DFT results

double perovskite Ba2MnMoO6, (100) slab by r²SCAN+U → surface formation energy 1.1 J m-2
YHf5N6 (space group C2/m, No. 12), (10-1) slab by DFT (r2SCAN) → surface formation energy 1.6 J m-2
Hg3ZnS4 (space group P-43m), (100) surface by r²SCAN+rVV10 (remark: may be polar) → surface formation energy 1.6 J m-2
Na2Mg3Mo4O16 (space group P1), (111) surface by DFT (r2SCAN) → surface formation energy 0.5 J m-2
PrHg6 (space group P4/mmm, No. 123), (112) slab by DFT (r2SCAN) → surface formation energy 0.5 J m-2
Mo5Cr11 (space group Pm, No. 6), (011) slab by r²SCAN+rVV10 → surface formation energy 3.0 J m-2
Pb4Zr3TiO12 (PZT 75/25) (space group P1, No. 1), (101) slab by DFT (r2SCAN) → surface formation energy 1.0 J m-2
TiAsTe (space group Immm, No. 71), (011) slab by DFT (r2SCAN) → surface formation energy 0.3 J m-2
CaBi4S7 (space group C2/m, No. 12), (10-2) slab by r²SCAN+rVV10 (remark: perhaps lowered by a distortion) → surface formation energy 0.5 J m-2
Mg2Al3B10 (space group P6/mmm, No. 191), (10-15) slab by DFT (r2SCAN) → surface formation energy 2.1 J m-2
SmPdGa (space group Pnma, No. 62), (101) slab by DFT (r2SCAN) → surface formation energy 1.1 J m-2
CCl2F2 (dichlorodifluoromethane) (space group Fdd2, No. 43), (010) slab by r²SCAN+rVV10 → surface formation energy 0.1 J m-2
K3SbSe3 (space group P213, No. 198), (100) slab by r²SCAN+rVV10 → surface formation energy 0.3 J m-2
Ni2Ge (space group P63/mmc), (11-20) surface, no spin by DFT (r2SCAN) → surface formation energy 1.4 J m-2
Ag6Cd (space group R-3, No. 148), (21-30) slab by DFT (r2SCAN) → surface formation energy 0.9 J m-2
CuScS2 (space group P3m1, No. 156), (10-12) slab by DFT (r2SCAN) → surface formation energy 0.6 J m-2